Calculated properties

At the LAK with a full core hole on r²SCAN geometries level, an O atom (neighbours Zn at 1.85 Å (which has 4 O), In at 2.01 Å (5 O), In at 2.08 Å (5 O)) in amorphous InGaZnO4 (defect-free, quenched sample 4, 1 eV broadening, energy scale calibrated to ZnO's measured peak) (remark: such values missed their lab check; a learned potential made the glass) shows an oxygen K-edge XAS onset (0.25 Mb cross-section threshold) of 531.46 eV, an O K-edge XAS centroid (528–548 eV) of 538.73 eV, an O K-edge XAS peak position (1st of 3 peaks) of 534.1 eV, an O K-edge NEXAFS peak energy (2nd peak out of 3) of 537.7 eV and an O K-edge photoabsorption peak location (no. 3 of 3) of 541.7 eV.